First-principles data

Q: What does r²SCAN give for LaNiIrGe2 (#119)?
A: The DOS(E_F) is 0.41 per eV per atom.

Q: What does r²SCAN give for Ca3Zn3Ga8 (#71)?
A: The DOS(E_F) is 0.26 per eV per atom.

Q: What does r2SCAN+rVV10 give for Y10Bi3Sb3 (#189)?
A: The DOS(E_F) is 0.59 per eV per atom.

Task: estimate the r²SCAN result for Zr6OS (#148).
Answer: DOS(E_F) 0.45 per eV per atom

Q: What does r2SCAN+rVV10 give for Ag2Te (#90)?
A: The DOS(E_F) is 0.015 per eV per atom.

Task: estimate the r²SCAN result for Zr3Al (#223).
Answer: DOS(E_F) 0.92 per eV per atom

Q: What does r²SCAN give for Nb4AuSnC2 (#187)?
A: The DOS(E_F) is 0.46 per eV per atom.

Task: estimate the r²SCAN result for HfNbGa6 (#123).
Answer: DOS(E_F) 0.16 per eV per atom

Q: What does r²SCAN give for ScNi4In (#216)?
A: The DOS(E_F) is 0.74 per eV per atom.

Q: What does r²SCAN give for TaV4Ga3 (Immm)?
A: The DOS(E_F) is 0.54 per eV per atom.

Q: What does r²SCAN give for Ag2Au2Zn (#36)?
A: The DOS(E_F) is 0.24 per eV per atom.

Task: estimate the r²SCAN result for Ca4PtAg (#123).
Answer: DOS(E_F) 0.43 per eV per atom